First-principles data

Formula	Space group	Case	Theory	Remark	Result
trigonal YMgCuP2	P3m1	n-type conduction	HSE06 with spin–orbit coupling	-	Seebeck coefficient at 600 K (doping 1e+18 per cm³) -613 μV/K; Seebeck coefficient at 600 K (doping 1e+19 per cm³) -419 μV/K; Seebeck coefficient at 600 K (doping 1e+20 per cm³) -230 μV/K; Seebeck coefficient at 600 K (doping 1e+21 per cm³) -96 μV/K
monoclinic AgAuTeS3	P21/m	-	r2SCAN	-	rms displacement along one axis at 298 K (Ag) 0.156 Å; rms displacement along one axis at 298 K (Au) 0.101 Å; rms displacement along one axis at 298 K (Te) 0.115 Å; rms displacement along one axis at 298 K (S) 0.114 Å
monoclinic Na3FeS3	P21/c	-	r2SCAN	-	isochoric specific heat at 298 K 0.731 J/(g K)
AuGe2S2	C2/m	-	r²SCAN with spin–orbit coupling	The undoped crystal's own electrons and holes change the coefficient by 10 μV/K or more up to 10²¹ per cm³ at 300 K, up to 10²¹ at 600 K and up to 10²¹ at 900 K, and the second set's often at heavier doping and lower temperature too. Those values hang on the overlap, and on giving electrons and holes the same relaxation time. r2SCAN can close a real gap. HSE06 gives these bands no gap	undoped Seebeck coefficient (300 K) 20 μV/K; undoped Seebeck coefficient (600 K) 26 μV/K; undoped Seebeck coefficient (900 K) 26 μV/K